Computed values

r²SCAN+U run on Ba4Mn3Ti(P2O7)4 in P1 finished: formation energy = -2.8 eV per atom
GGA-PBEsol run on Hf3C2As2 in #166 finished: formation energy = -0.8 eV per atom